Q: What does PBE+D3(BJ) give for ordered As2S1.5Se1.5 [Cm] (-0.75% (100) biaxial strain)?
A: The energy relative to the unstrained cell is 1.026 meV/atom and the mean in-plane stress, positive in tension is -0.826 GPa.

Q: What does MACE-MPA-0 (machine-learned potential) give for Ge2Si2TiV [F222] (under +2.25% shear between [001] and [100])?
A: The energy relative to the unstrained cell is 2.642 meV/atom and the shear stress is 2.618 GPa.

Q: What does MACE-MPA-0 (machine-learned potential) give for Ga5Lu3Ni [P-62m] ([0001] axis strained uniaxially by -1%)?
A: The energy relative to the unstrained cell is 0.641 meV/atom and the uniaxial stress, positive in tension is -1.106 GPa.

Q: What does PET-OMat-S (machine-learned potential) give for ordered W0.75Mo0.25O3 [P4mm] (-2% (001) biaxial strain)?
A: The energy relative to the unstrained cell is 16.07 meV/atom and the mean in-plane stress, positive in tension is -8.943 GPa.

Task: estimate the SevenNet-l3i5 (machine-learned potential) result for PdNi [R-3m] (-1.5% uniaxial strain along [11-20]).
Answer: energy relative to the unstrained cell 1.618 meV/atom and uniaxial stress, positive in tension -2.655 GPa

Task: estimate the GGA-PBEsol result for ordered CdIn0.5Al1.5O4 [Cm] (+3% (001) biaxial strain).
Answer: energy relative to the unstrained cell 14.32 meV/atom and mean in-plane stress, positive in tension 6.796 GPa

Q: What does GFN1-xTB (tight binding) give for Se2Zr [P-3m1] (ε = -4.5% along [11-20], all other strain components zero) (remark: doubtful: it relaxed to a cell whose proportions differ from the given one's by over 8%)?
A: The energy relative to the unstrained cell is 14.87 meV/atom and the uniaxial stress, positive in tension is -4.497 GPa.

Q: What does SevenNet-0 (machine-learned potential) give for Co2Fe2Ni [R3m] (-3% (0001) biaxial strain)?
A: The energy relative to the unstrained cell is -40.82 meV/atom and the mean in-plane stress, positive in tension is 7.096 GPa.

Task: estimate the rev-vdW-DF2 result for AlGe2SbTe5 [P3m1] (+2% (0001) biaxial strain).
Answer: energy relative to the unstrained cell 5.298 meV/atom and mean in-plane stress, positive in tension 1.455 GPa

Task: estimate the PET-MAD-S 1.6 (machine-learned potential) result for F4H3K [R-3c] ([1-100] axis strained uniaxially by +3%) (remark: doubtful: it relaxed to a cell whose proportions differ from the given one's by over 8%).
Answer: energy relative to the unstrained cell 1.235 meV/atom and uniaxial stress, positive in tension 1.167 GPa

Q: What does PET-MAD-S 1.6 (machine-learned potential) give for a sheet of In2SeS (+2.4% biaxial strain in its plane)?
A: The energy relative to the unstrained cell is 8.798 meV/atom and the mean in-plane stress, positive in tension is 1.630 N/m.

Q: What does GFN1-xTB (tight binding) give for ordered WS1.75Se0.25 [P3m1] ([1-100] axis strained uniaxially by +1.6%)?
A: The energy relative to the unstrained cell is 2.569 meV/atom and the uniaxial stress, positive in tension is 2.934 GPa.

Task: estimate the SevenNet-0 (machine-learned potential) result for an isolated sheet of PtSe2 (+1% in-plane biaxial strain).
Answer: energy relative to the unstrained cell 0.797 meV/atom and mean in-plane stress, positive in tension 0.314 N/m

Q: What does PET-OMat-S+D3(BJ) (machine-learned potential) give for ordered In0.5Ga0.5As0.25Sb0.75 [Cm] (+1% (001) biaxial strain)?
A: The energy relative to the unstrained cell is 1.554 meV/atom and the mean in-plane stress, positive in tension is 0.798 GPa.

Task: estimate the PBE+D4 result for MgCdS2 [P3m1] (+4.5% uniaxial strain along [11-20], other dimensions held).
Answer: energy relative to the unstrained cell 11.30 meV/atom and uniaxial stress, positive in tension 3.517 GPa

Task: estimate the GGA-PBE result for As2GaIn2Sb [Imm2] (+1.5% (001) biaxial strain).
Answer: energy relative to the unstrained cell 2.784 meV/atom and mean in-plane stress, positive in tension 1.004 GPa

Task: estimate the GGA-PBE result for BaOPbS [R3m] ([0001] axis strained uniaxially by +1%).
Answer: energy relative to the unstrained cell 0.356 meV/atom and uniaxial stress, positive in tension 0.548 GPa

Q: What does MACE-MPA-0 (machine-learned potential) give for CuO [P42/mmc] (+2% (001) biaxial strain)?
A: The energy relative to the unstrained cell is 4.768 meV/atom and the mean in-plane stress, positive in tension is 3.387 GPa.

Q: What does WC give for ordered Mg0.5Cd0.25Zn0.25O [P3m1] (+2% equibiaxial strain in (11-20), other strain components zero)?
A: The energy relative to the unstrained cell is 8.399 meV/atom and the mean in-plane stress, positive in tension is 5.071 GPa.

Q: What does MACE-MPA-0 (machine-learned potential) give for Ca2O6SiTi [P4/mmm] ([001] axis strained uniaxially by -1.5%)?
A: The energy relative to the unstrained cell is 2.009 meV/atom and the uniaxial stress, positive in tension is -4.159 GPa.

Task: estimate the SevenNet-l3i5 (machine-learned potential) result for Co2Fe [R3m] (+3% (10-10) biaxial strain).
Answer: energy relative to the unstrained cell 20.07 meV/atom and mean in-plane stress, positive in tension 8.671 GPa

Q: What does PET-OMat-S (machine-learned potential) give for Ge2PbSi [R3m] (ε = -3% along [1-100], all other strain components zero)?
A: The energy relative to the unstrained cell is 6.045 meV/atom and the uniaxial stress, positive in tension is -2.399 GPa.

Task: estimate the CHGNet 0.3.0 (machine-learned potential) result for O8TiV3 [P2/m] (-2.25% (001) biaxial strain).
Answer: energy relative to the unstrained cell 5.789 meV/atom and mean in-plane stress, positive in tension -3.820 GPa

Q: What does PET-OMat-S (machine-learned potential) give for a sheet of CoCrS2Br2 (+0.8% biaxial strain in its plane)?
A: The energy relative to the unstrained cell is 1.054 meV/atom and the mean in-plane stress, positive in tension is 0.776 N/m.